a-InGaZnO4 (cooling rate 3 K/ps), O atom (bonded to 2 In and 2 Zn at 1.94 to 2.14 Å), melt-quench model no. 4, without defects
functional: HSE06 on r2SCAN geometries
remark: such values missed their lab check; a learned potential made the glass
¹⁷O QCC (C_Q): -2.33 MHz